| Formula | Symmetry | Case | Functional | Result | measured |
|---|---|---|---|---|---|
| alpha-quartz SiO2 | P3221 | - | PBE | a 5.028 Å; lattice parameter c 5.518 Å | a = 4.91, c = 5.371 Å (α-quartz, polycrystal, natural mineral in ore, XRD Rietveld refinement) |
| WRuO₄ | Cmmm | - | PBEsol | a 6.768 Å; lattice parameter b 6.844 Å; lattice parameter c 2.783 Å; theoretical density 8.989 g/cc; average distance from each atom to its closest neighbor 1.959 Å; shortest interatomic distance 1.927 Å | - |
| Ge4Si3 | Cm | Ga substituting for Ge (site 4 of 8), 1 in 24 | PBE | a 6.910 Å; lattice parameter b 3.989 Å; lattice parameter c 22.83 Å; mean dopant–neighbour distance over the 4 closest atoms 2.446 Å; per-atom volume change ΔV/V0 0.129 % | - |
| FePb₂TaO₆ | Fm-3m | Mg_Fe, 1/4 substitution | PBEsol | a 7.844 Å; mean dopant–neighbour distance over the 6 closest atoms 1.985 Å; per-atom volume change ΔV/V0 -4.949 % | - |
| ordered Zn₀.₅Hg₀.₅S | Cm | - | r²SCAN | a 6.909 Å; lattice parameter b 11.98 Å; lattice parameter c 6.544 Å; theoretical density 6.071 g/cc; average distance from each atom to its closest neighbor 2.389 Å; cell angle beta (conventional cell) 90.03 degrees | - |
| Si4GeC3 | Cmm2 | under -3% of biaxial strain in the (110) plane (on the ordered crystal's own axes) | PBE | a 6.442 Å; lattice parameter b 6.752 Å; lattice parameter c 4.555 Å | - |
| Hf₂ZrC₃ | P-3m1 | - | r²SCAN | a 3.295 Å; lattice parameter c 8.075 Å | - |
| zirconium silicon sulfide | P4/nmm | Cl_S, 1/8 substitution | r²SCAN | a 3.554 Å; lattice parameter c 8.174 Å; mean dopant–neighbour distance over the 5 closest atoms 2.771 Å; per-atom volume change ΔV/V0 0.613 % | - |
| kotulskite (palladium monotelluride) | P6₃/mmc | - | r²SCAN | a 4.182 Å; lattice parameter c 5.744 Å | a = 4.152, c = 5.672 Å (NiAs type, 298 K) |
| ordered Ga₀.₆Al₀.₄As | R3m | - | PBEsol | a 4.009 Å; lattice parameter c 49.01 Å | - |
| IrCo₂CuAl₄ | R-3m | Au_Cu, 1/4 substitution | PBEsol | a 4.128 Å; lattice parameter c 20.24 Å; mean dopant–neighbour distance over the 8 closest atoms 2.601 Å; per-atom volume change ΔV/V0 1.456 % | - |
| α-quartz beryllium fluoride | - | O_F, dopant: O, 5.56% | r²SCAN | a 4.665 Å; lattice parameter c 5.138 Å; mean dopant–neighbour distance over the 2 closest atoms 1.607 Å; per-atom volume change ΔV/V0 0.651 % | - |